Calculated properties

GGA-PBEsol run on FeCo2Ni4 (space group R3m), (11-20) surface, 6.1 Å film finished: net spin moment = 1.29 μB per atom
LDA run on Co5Si3 (space group Cmmm) finished: net spin moment = 0.00 μB per atom
r²SCAN run on CrPdAgAu (space group Pmmm) finished: net spin moment = 1.07 μB per atom
GGA-PBEsol run on MnCu2Ga(110) surface (space group Fm-3m), 4.1-Å-thick slab finished: net spin moment = 1.05 μB per atom
HSE run on Co2PtNi2, (001) slab, t_film ≈ 8 Å, surface ∥ parent {110}_tet finished: net spin moment = 1.39 μB per atom
r²SCAN run on NaGdSe2(11-20) surface (space group R-3m), 6.2-Å-thick slab finished: net spin moment = 1.75 μB per atom
r2SCAN+rVV10 run on FePt5Zn4 (space group P4/mmm) finished: net spin moment = 0.37 μB per atom
r²SCAN run on Ti3CrRu4(110) surface (space group P4/mmm), 8.6-Å-thick slab finished: net spin moment = 0.30 μB per atom
LDA run on Cu4CoSnSiS7 (space group P1) (remark: not the ground state) finished: net spin moment = 0.21 μB per atom
rVV10 run on Zr2VTe6 (space group C2/m), sheet, 2 layers finished: net spin moment = 0.18 μB per atom
r2SCAN+D3(BJ) run on VPtS4 (space group C2/m) finished: net spin moment = 0.17 μB per atom
HSE run on hexagonal iron germanide(10-11) surface, 10.6-Å-thick slab finished: net spin moment = 1.24 μB per atom
r²SCAN run on Mn3Pt2Ni5(110) surface (space group Pmmm), 8.4-Å-thick slab finished: net spin moment = 1.67 μB per atom
rVV10 run on ordered CoTeCl0.5Br0.5 (space group Pmm2), atomically thin sheet, 2-layer-thick film finished: net spin moment = 0.01 μB per atom
optB88-vdW run on IrRhCoCu(11-20) surface (space group P3m1), 7.9-Å-thick slab finished: net spin moment = 0.61 μB per atom
HSE run on EuGa(001) surface (space group C2/m), 10.5-Å-thick slab finished: net spin moment = 3.57 μB per atom